DFT results

zirconium nitride iodide (ZrNI) (C2/c) | derived from perturbation theory for the dielectric response (r²SCAN) | largest principal Born charge of Zr 6.67 e | largest principal refractive index 2.60